Calculated properties

At the r2SCAN+U level, neutral V(Fe) in calcite-type FeBO3 shows a vacancy-induced Δμ_tot of 2 μ_B.
According to DFT-PBEsol, monoclinic FeCo3B4 in Pm, no. 6 has an average surface energy γ_avg of the Wulff particle of 2.984 J m⁻², a fraction of the Wulff shape covered by the predominant {hkl} family of 31 %, an equilibrium crystal shape (ECS) flatness of 1.08, an elongation of the Wulff polyhedron of 1.1, a particle sphericity from the Wulff construction of 0.93 and a formation energy of a 5 nm nanoparticle of -0.275 eV/atom.
According to DFT-r2SCAN, tetragonal V4Ru5Zn in P4/mmm, no. 123 (remark: the magnetic order is undecided) has a largest local moment of 0.58 μ_B, a spontaneous magnetization of 0.13 T, an absolute DOS spin polarization at E_F of 58 % and an energy of the lowest non-ferromagnetic order relative to the ferromagnetic state of 0.0 meV per magnetic atom.
According to DFT-HSE06, rhombohedral Ca5Sb2Te2 in R-3m, no. 166 has an average volume per atom of 33.8 Å^3/atom.
At the DFT-HSE06 level, orthorhombic Nd3S2Br5 in Pnma, no. 62 (remark: 4f levels left out) shows a calculated smallest direct band-gap energy E_g,dir of 3.93 eV.
At the r2SCAN+rVV10 level, hexagonal Fe3Al2Ge in P63/mmc, no. 194 shows a total magnetic moment per atom of 0.00 μ_B/atom.
According to DFT-r2SCAN, La2MgNi9 in R3m has an rms group velocity of electrons at the Fermi energy of 1.90 10⁵ m/s, a plasma frequency along the a axis of 2.30 eV, a plasma frequency along the b axis of 2.30 eV and an intraband plasma frequency for c-axis polarisation of 1.92 eV.
At the DFT-PBEsol level, Ba4Ni2Zn in P-3m1 shows a total magnetic moment per atom of 0.00 μ_B/atom.